DFT results

| compound | symmetry | case | method | remark | formation energy [eV] |
|---|---|---|---|---|---|
| Ga7P3As4 | Imm2 | P(As) (q = 0) (site 1 of 4), vs. pure elements, 28 atoms/cell | PBEsol | - | -0.18 |
| Zr4ZnGa | I422 | neutral Zr interstitial, 24-atom cell, from the pure elements | PBEsol | - | 3.80 |
| Pt2NiCu2Al7 | Cm | V(Cu) (q = 0) (next to 5 Al and 3 Ni), vs. pure elements, 36 atoms/cell | optPBE-vdW | doubtful: it includes the strain energy of another functional's geometry | 0.20 |
| Mn3TeO8 | P2 | Li(i) (q = 0), vs. pure elements, 24 atoms/cell | r2SCAN | - | -2.37 |
| ZrSn2Se6 | - | Se(Sn) (q = 0) in a sheet, vs. pure elements, 36 atoms/cell | PBEsol | - | 1.18 |
| Pt3ZrTeSe7 | P3m1 | Te(Se) (q = 0) (site 6 of 7), vs. pure elements, 36 atoms/cell | rVV10 | - | 0.73 |
| ZnMnAsO | P4/nmm | neutral As-on-Mn antisite, 32-atom cell, from the pure elements | r2SCAN | - | 3.27 |
| Ag6Zn6Sn | C2/m | V(Ag) (q = 0) (site 1 of 3), vs. pure elements, 26 atoms/cell | HSE06 | doubtful: it includes the strain energy of another functional's geometry | 0.65 |
| KPdH | Cmcm | V(Pd) (q = 0), vs. pure elements, 36 atoms/cell | MACE-MPA-0 (machine-learned potential) | - | 0.47 |
| Nb2MoAlC2 | P3m1 | V(Mo) (q = 0) (3-fold site), vs. pure elements, 48 atoms/cell | BEEF-vdW | doubtful: it includes the strain energy of another functional's geometry | 1.25 |
| Pt3Pd13 | Amm2 | He(i) (q = 0), 32-atom supercell, Pd-rich conditions | MACE-MPA-0 (machine-learned potential) | - | 0.13 |
| RhPtNiAl3 | P4mm | V(Rh) (q = 0), vs. pure elements, 24 atoms/cell | MACE-MPA-0 (machine-learned potential) | - | 2.06 |